DFT results

HSE06 run on CaPdNpSe3 (space group P21/m) finished: calculated band gap = 0.00 eV
r2SCAN run on NiCoMg14 (space group #38) finished: nearest neighbours (Mg–Ni) = 2.66 Å, nearest neighbours (Mg–Co) = 2.73 Å, nearest neighbours (Mg–Mg) = 2.92 Å